Simulation summary

With HSE06 hybrid DFT, we obtain for an N vacancy close to the SiO2/Al0.25Ga0.75N interface for the two polar orientations of Al0.25Ga0.75N (d = 5.9 Å from interface 2 into Al0.25Ga0.75N, (000-1) N-face of Al0.25Ga0.75N abutting SiO2, NN: 2 Al + 2 Ga) (remark: one site in one model; a metastable level; not converged with the cell's size; an unsure charge correction; this method missed its lab check; includes rebonding) an ε_vert(+2→+1) − E_VBM(Al0.25Ga0.75N) of 2.19 eV, an E_rel (q: +2 → +1, after the vertical transition) of 1.13 eV, an ε_vert(+1→+2) − E_VBM(Al0.25Ga0.75N) of -0.24 eV, an E_rel (q: +1 → +2, after the vertical transition) of 1.31 eV and a mass-weighted structural difference between the equilibrium geometries in charge states +2 and +1 of 13.5 amu^½ Å.